polar dissociation of an isolated TaCl5 molecule to TaCl4⁺ and Cl⁻ by electron impact by r2SCAN-D4//ωB97X-D3(BJ) (remark: not checked against measurements) → thermochemical reaction threshold ΔE(0 K) 7.22 eV
polar orthorhombic Hf0.5Zr0.5O2 (space group 29) with cation-site Y at 6.25% and compensating O vacancies on 1.56% of the O sublattice, (001) film at -1% biaxial strain, one quasi-random Hf15Zr15Y2O63 cell, single domain, axis 1 the long one and 3 along the polarization as counted from fluorite by DFT-r2SCAN (remark: not checked against measurements) → elastic stiffness constant C44 87 GPa, elastic stiffness constant C55 83 GPa, elastic stiffness constant C66 123 GPa
gaseous LaHCl2, name: dichlorohydridolanthanum by binary-encounter-Bethe (BEB) theory on Hartree-Fock orbitals with an ωB97M-V threshold (remark: not checked against measurements; Hartree-Fock's electronic state may differ from DFT's) → k_ion (Maxwellian electrons, kBT = 2 eV) 4e-16 m³/s, k_ion (Maxwellian electrons, kBT = 3 eV) 3.2e-15 m³/s, k_ion (Maxwellian electrons, kBT = 5 eV) 2e-14 m³/s, k_ion (Maxwellian electrons, kBT = 10 eV) 9.6e-14 m³/s
gas-phase unimolecular decomposition of the SiHF2I cation to SiHFI + F⁺ by ωB97M-V//ωB97X-D3(BJ) (remark: not checked against measurements) → ΔE_diss(0 K) 14.17 eV
amorphous phase of In-Ga-Zn-O with 1:1:4 cation stoichiometry, O atom (bonded to 1 Ga and 2 Zn; 2.72 Å from the defect) at interstitial H (charge -1; as H on metal; nearest metals Zn at 1.6 Å, Zn at 2.0 Å, Zn at 2.5 Å, Zn at 2.7 Å and Zn at 3.1 Å) by LAK on r2SCAN geometries (remark: such values missed their lab check; a learned potential made the glass; usually not the lowest form at this charge; the sign means little, as η is near 1) → ¹⁷O quadrupole coupling C_Q (eQV_zz/h) -3.15 MHz
amorphous phase of In-Ga-Zn-O with 1:4:1 cation stoichiometry, O atom (neighbours Ga at 1.89 Å (which has 3 O), In at 2.15 Å (5 O), In at 2.15 Å (5 O), Ga at 2.25 Å (5 O); 2.53 Å from the defect) at an O vacancy (charge +1; the missing O was bonded to 1 In and 2 Ga; nearest metals Ga at 1.7 Å, In at 2.2 Å, Ga at 2.7 Å, In at 3.4 Å and Ga at 3.4 Å) by DFT-r2SCAN (remark: not checked against measurements; a learned potential made the glass; this form is never the stable one in HSE06) → isotropic component of the ¹⁷O hyperfine tensor -89.0 MHz, principal ¹⁷O HFCC (smallest in magnitude) -77.0 MHz, intermediate-magnitude ¹⁷O A-tensor principal component -77.0 MHz, principal ¹⁷O hyperfine coupling constant of largest magnitude -114 MHz
monatomic hydrogen adsorbed on the (100) facet of CoSi terminated by both Co and Si after adsorption of 12.8 silicon atoms per square nanometer, 1.56 nm² cell by r2SCAN+rVV10//rev-vdW-DF2 (remark: the same calculation in rev-vdW-DF2 missed its lab check on clean surfaces; the slab's lower magnetic state isn't used) → ΔEf (vs. H2(g)) -0.65 eV
cubic Al (Fm-3m, cubic), unsupported (111) film with a thickness of 0.46 nm, made, 2 atomic layers, 300 K, current along [10-1] by PBEsol on rescaled r2SCAN geometries (remark: not checked against measurements) → Sharvin conductance per width GSh/W at a Fermi-level offset of -0.2 eV 10.1 G₀/nm, Sharvin conductance per width GSh/W at a Fermi-level offset of -0.1 eV 10.2 G₀/nm, Sharvin conductance per width GSh/W at a Fermi-level offset of +0.1 eV 10.0 G₀/nm, Sharvin conductance per width GSh/W at a Fermi-level offset of +0.2 eV 9.50 G₀/nm
B at the Σ5 (310)[001] symmetric tilt grain boundary in fcc Cu, interstitial, 4.95 solute atoms per nm² by PBEsol + Landauer transport (remark: the same calculation in r2SCAN missed its lab check on pure metals' clean boundaries; may not be converged) → solute-induced increase in specific grain boundary resistance 0.224 fΩ m², resistance–area product (RA) 0.375 fΩ m², 1 − T̄ (T̄ = mean electron transmission probability) 30.1 %, specific Landauer conductance (per unit area) 0.8021 ×10¹⁵ S/m²
wurtzite ZnO (P63mc), Cu on Zn's site next to a vacancy of Zn, charge +1, spin 2, about C1 symmetry, nucleus: Cu with 4 O at 1.82 to 1.94 Å, part of the defect and with the most spin by DFT-HSE06 (remark: the ground state is unsure; sensitive to the k-mesh) → Voronoi spin population of the atom 0.989 electrons, Ns↑ − Ns↓ in the atom's PAW sphere -0.007 electrons, local p-channel spin population (PAW-sphere projection) 0.015 electrons, atomic d spin population ρd (PAW sphere) 0.964 electrons
amorphous phase of In-Ga-Zn-O with 4:1:1 cation stoichiometry, In atom (bonded to 4 O at 1.99 to 2.06 Å), defect-free, quenched sample 2 by DFT-r2SCAN (remark: such values missed their lab check, which had only other elements; a learned potential made the glass) → ¹¹⁵In NQCC (C_Q) -129 MHz, quadrupolar asymmetry parameter ηQ 0.81
(-102) twin boundary in monoclinic ZrO2 by DFT-r2SCAN (remark: not checked against measurements) → GB energy 0.915 J/m2, ΔV/A 0.08 Å
gas-phase insertion pathway from TiI4 + SiH2 to Ti(SiH2I)I3 by ωB97X-D3(BJ) → ΔSr(T = 298 K, P = 1 bar) -137.7 J/(mol K), ΣZPE(products) − ΣZPE(reactants) 15.3 kJ/mol
bare, unpassivated (10-10) GaN, surface N atom (bonded to H and 3 Ga; level with the adsorbate-free surface's top heavy atom) beside reacted acetylacetone (enol) (split into C5H7O2 (on Ga) and H (on N)), coverage 1.01 per nm² by HSE06 ΔSCF on r2SCAN+rVV10 geometries (remark: its lab check passed, but had no case like this; other products may be lower) → EB(N 1s) (adsorbate-free surface E_vac = 0, calibrated to one experimental line) 402.84 eV, binding energy offset of the nitrogen 1s photoemission peak from the substrate's own peak 1.06 eV
amorphous InGaZnO4, Ga atom (bonded to 5 O at 1.89 to 1.99 Å), defect-free, quenched sample 7 by LAK on r2SCAN geometries (remark: such values missed their lab check; a learned potential made the glass) → NQCC C_Q for Ga-71 -14.7 MHz
amorphous In2O3, O atom (bonded to 3 In; to 4 In without the defect; 3.55 Å from the defect) at interstitial H (charge -1; as H on metal; nearest metals In at 1.8 Å, In at 2.2 Å, In at 2.8 Å, In at 3.4 Å and In at 3.5 Å) by DFT-r2SCAN (remark: not checked against measurements; a learned potential made the glass; usually not the lowest form at this charge; without the cell's charged background, about 0.2 eV higher per unit of positive charge; with the core hole its sign may differ) → initial-state contribution to the O 1s binding energy shift from the average over O atoms in the defect-free film -0.13 eV, initial-state ΔBE(O 1s) vs. the same atom without the defect -0.10 eV
CH3-terminated amorphous SiO2 (4.1 Si-CH3 nm⁻²), C atom (in a molecule with no bond to the surface; bonded to 3 H and C; one of 3 alike) of intact adsorbed dicobalt hexacarbonyl tert-butylacetylene, coverage 0.69 per nm² by PBEsol ΔSCF on r2SCAN+rVV10 geometries (remark: not checked against measurements; one small patch, and a learned potential made the glass) → core-level C 1s binding-energy shift (relative to C bonded to 3 H and C in gaseous CCTBA) -1.14 eV
TiB2(0001)/w-Al0.67Sc0.33N(0001)/TiB2(0001) junction in short circuit with Ti termination of both electrodes, 8 cation planes thick, ordered alloy with zigzag chains of the rarer cation, AlB2-type TiB2 strained to fit the film, abrupt single-domain model by r2SCAN+rVV10 (remark: the same calculation in HSE06 missed its lab check; the electrode is strained by up to 6.8%; sensitive to spin) → n-type Schottky barrier with polarisation pointing away from the interface 0.57 eV, Φn (P pointing toward the interface) 1.75 eV, hole Schottky barrier height with polarization pointing away from the interface 2.86 eV, depth of the valence-band maximum below the electrode Fermi level (P toward the interface) 1.67 eV
clean TiN(100) vs. amorphous Si3N4 (4.3 NH2/nm², 4.3 NH/nm²), initial uptake of TiCl4 after the inhibitor acetic acid (100 Pa; a full layer wherever it stays), precursor at 10 Pa by transition-state theory on optB88-vdW//r2SCAN+rVV10 (no better than guessing on published processes) (remark: r2SCAN+rVV10 missed its lab check on sticking probabilities; first steps on ideal surfaces, not a film's selectivity; one patch of a glass that a learned potential made; the limits are for a further step that takes 1 s or no time; the slab has a lower form; this approach missed its lab check on selectivity; uptake on TiN(100) is rough) → lower bound on log10 of the TiN(100):Si3N4 uptake-rate ratio at 150 °C -7.6, lower bound on log10 of the TiN(100):Si3N4 uptake-rate ratio at 250 °C -8.8, lower bound on log10 of the TiN(100):Si3N4 uptake-rate ratio at 350 °C -9.6, upper estimate of the log10 relative uptake rate, TiN (100) versus Si3N4, at 150 °C 3.4, upper estimate of the log10 relative uptake rate, TiN (100) versus Si3N4, at 250 °C 2.7, upper estimate of the log10 relative uptake rate, TiN (100) versus Si3N4, at 350 °C 2.2
ZnCl adsorbed on the Co(0001) surface by r2SCAN+rVV10//rev-vdW-DF2 (remark: the same calculation in rev-vdW-DF2 missed its lab check) → reaction energy of formation from solid zinc, gaseous HCl and gaseous H2 -1.52 eV
GaP (F-43m), interstitial Ni at the P core of the 30° Shockley partial, Burgers vector 1/6⟨112⟩, line along ⟨110⟩, glide plane (111), core structure: glide set, with its core atoms paired along the line, one defect per 15.4 Å of line by DFT-r2SCAN (remark: this method missed its lab check in Si) → Eb to the dislocation (q = 0, Eb > 0 attractive) 0.70 eV
O atom elimination from VOBr2 upon gas-phase electron capture to leave the VBr2⁻ anion by PBE0-D3(BJ)//ωB97X-D3(BJ) (remark: not checked against measurements) → thermochemical reaction threshold ΔE(0 K) 3.68 eV
Co 5-mer on clean Si(100) reconstructed p(2×2) with buckled dimers, lowest form found, unreacted with the surface by r2SCAN+rVV10 (remark: this method missed its lab check; an atom lies within the surface; rests on an intact structure that is metastable against reacting with the surface; its magnetic state differs between methods) → Eb/n relative to isolated adatoms (positive = attractive) 0.35 eV, Eb/n relative to isolated gas-phase atoms (positive = bound) 4.20 eV, fragmentation energy into adsorbed clusters of 3 and 2 atoms 1.64 eV
gas-phase dissociative electron attachment e⁻ + InH2(OiPr) → InH2⁻ + OiPr by r2SCAN-D4//ωB97X-D3(BJ) (remark: not checked against measurements) → thermochemical reaction threshold ΔE(0 K) 1.89 eV